Simulation summary

At the rev-vdW-DF2 level, N adatom overlayer on Mo(111) (slab cell with a surface area of 1.2 nm²) (remark: the surface itself rearranges; at best metastable in rev-vdW-DF2) shows a mean reaction energy per adsorbate for forming the adlayer from N₂(g), at 18.3 nm⁻² of -0.89 eV. At the B2GP-PLYP-D3(BJ)//ωB97X-D3(BJ) level, the gas-phase dissociative electron attachment e⁻ + AlH2(iBu) → AlH2⁻ + iBu (remark: not checked against measurements) shows a 0 K thermochemical limit for the reaction of 2.33 eV. According to rev-vdW-DF2, the reaction CH2C(O)CHC(CH2)O* → CH2CCHC(CH2)O* + O* on Ni/Si-terminated NiSi(010) (axes b < a < c) (remark: this method missed its lab check) has an Ea from the adsorbed reactant of 1.42 eV. According to harmonic transition-state theory on RPBE//rev-vdW-DF2, surface decomposition of Nb(CH₃)₃Cl* to Nb(CH₃)₃* + Cl* on the Si termination of NbSi₂(101̄2) (remark: the barrier may be far too high, as the path may not begin at the reactant's lowest pose) has a log10 k_fwd (s⁻¹) at 200 °C of 6.4, a log10 k_fwd (s⁻¹) at 300 °C of 7.4 and a log10 k_fwd (s⁻¹) at 400 °C of 8.2.